PBE gives YSc<sub>2</sub>In<sub>3</sub>N<sub>6</sub>(100) (space group C2/m) (film thickness 7.0 Å) (remark: doubtful: it includes the strain energy of another functional's geometry) a surface energy σ of 0.98 J m⁻². PET-MAD-S 1.6 (machine-learned potential) predicts that the (10-10) surface of wurtzite MgSe (space group P63mc) (11.0 Å film) has a surface energy σ of 0.49 J m⁻². EAM (force field) gives TaMo<sub>2</sub>(100) (space group Fmmm) (film thickness 7.9 Å) a surface energy σ of 2.47 J m⁻². PW91 predicts that In<sub>2</sub>Ga(010) (space group Fmmm) (film thickness 7.2 Å) (remark: doubtful: it includes the strain energy of another functional's geometry) has a surface energy σ of 0.28 J m⁻². PBEsol predicts that Si<sub>2</sub>GeN<sub>4</sub>(010) (space group P2<sub>1</sub>/m) (film thickness 5.9 Å) has a surface energy σ of 2.52 J m⁻². MACE-MPA-0 (machine-learned potential) gives Li<sub>2</sub>MnO<sub>2</sub>F(010) (space group Cc) (film thickness 13.1 Å) a surface energy σ of 1.05 J m⁻². PBE predicts that Pt<sub>2</sub>SiGe(010) (space group Pmc2<sub>1</sub>) (film thickness 12.2 Å) has a surface energy σ of 1.60 J m⁻². PBEsol gives Lu<sub>2</sub>Pt<sub>2</sub>BiSb(11-20) (space group R3m) (film thickness 6.9 Å) a surface energy σ of 1.28 J m⁻². MACE-MPA-0 (machine-learned potential) predicts that the (111) surface of L12 Fe3Pd (space group Pm-3m) (8.6 Å film) has a surface energy σ of 1.72 J m⁻². optB86b-vdW predicts that the (110) surface of Ta2NbIr (space group Fm-3m) (9.0 Å film) (remark: doubtful: it includes the strain energy of another functional's geometry) has a surface energy σ of 2.84 J m⁻². PBE predicts that TiWO<sub>5</sub>(100) (space group Pmn2<sub>1</sub>) (film thickness 3.8 Å) has a surface energy σ of 0.40 J m⁻². PBE+D3(BJ) gives Ag<sub>2</sub>CuIn(100) (space group I-4m2) (film thickness 4.0 Å) (remark: doubtful: it includes the strain energy of another functional's geometry) a surface energy σ of 1.22 J m⁻². PBE predicts that NiAs-type nickel antimonide(10-10) (film thickness 6.9 Å) has a surface energy σ of 0.85 J m⁻². LDA gives Hg<sub>2</sub>SSe(11-20) (space group P3m1) (film thickness 8.5 Å) (remark: doubtful: it includes the strain energy of another functional's geometry) a surface energy σ of 0.26 J m⁻². Experiment gives Al2O3 (phase not stated) a mean surface energy of 0.905 J/m² (polycrystal). MS2 gives the (11-20) surface of Al2O3 (space group R-3) (9.7 Å film) (remark: doubtful: it includes the strain energy of another functional's geometry) a surface energy σ of 1.90 J m⁻². RPBE predicts that the (010) face of GaNbO<sub>4</sub> (gallium niobate) (space group Cmmm) (film thickness 10.0 Å) (remark: doubtful: it includes the strain energy of another functional's geometry) has a surface energy σ of 0.12 J m⁻². PBEsol predicts that InGa(110) (space group Pm-3m) (film thickness 15.0 Å) has a surface energy σ of 0.43 J m⁻². In the lab, ZrO2 (amorphous) shows a mean surface energy of 0.7 J/m² (surface enthalpy, derived from calorimetric data). PBEsol gives the (100) face of ZrO<sub>2</sub> (zirconium oxide) (space group Pca2<sub>1</sub>) (film thickness 10.6 Å) (remark: doubtful: it includes the strain energy of another functional's geometry) a surface energy σ of 1.46 J m⁻². In experiments on In (I4/mmm), the mean surface energy is 0.674 J/m² (high temperature, near melting point). SevenNet-0 (machine-learned potential) gives bcc indium(001) (film thickness 17.2 Å) a surface energy σ of 0.29 J m⁻². PBEsol predicts that Ni<sub>2</sub>GeSi(010) (space group P2<sub>1</sub>/m) (film thickness 5.1 Å) (remark: doubtful: it includes the strain energy of another functional's geometry) has a surface energy σ of 1.79 J m⁻². PBEsol gives TaNbCS(010) (space group Imm2) (film thickness 9.5 Å) a surface energy σ of 2.63 J m⁻². LDA predicts that FeCu<sub>4</sub>Al<sub>5</sub>(101) (space group P4/mmm) (film thickness 8.6 Å) (remark: doubtful: it includes the strain energy of another functional's geometry) has a surface energy σ of 1.93 J m⁻². r²SCAN+SOC predicts that PbBi(110) (space group P4/mmm) (film thickness 7.5 Å) has a surface energy σ of 0.33 J m⁻². r2SCAN predicts that the (11-20) face of geikielite (magnesium metatitanate) (film thickness 7.6 Å) (remark: doubtful: it includes the strain energy of another functional's geometry) has a surface energy σ of 1.52 J m⁻².